Crystal  Case  Method  Remark  Specific resistance added to the clean boundary's [fΩ m²]  Specific resistance [fΩ m²]  Mean electron reflection probability [%]  Landauer conductance per area [×10¹⁵ S/m²]
S at the Σ13(431)[-111] symmetric tilt GB in bcc Mo  interstitial site, solute coverage 0.99 atoms/nm²  PBEsol + Landauer transport  the same calculation in r2SCAN missed its lab check on pure metals' clean boundaries; may not be converged  0.051  0.821  50.2  0.6116